First-principles data

According to r²SCAN, Zn at the Σ9 (114)[1-10] symmetric tilt grain boundary in fcc Cu (substituting for Cu, 3.69 solute atoms per nm²) (remark: a lower structure may exist) has a shortest Zn-Zn distance of 2.53 Å, a shortest Zn-Cu distance of 2.64 Å, a Bader charge of the Zn solute of 0.22 e and an expansion normal to the boundary, relative to the clean one of 0.05 Å.